Within r2SCAN, Ba3GeO5 in I4/mcm, tetragonal is found to have a volume per atom of 17.3 A^3/atom. Ca3Cd2O5 in Immm was studied in r2SCAN+rVV10, where its volume per atom equals 13.3 A^3/atom.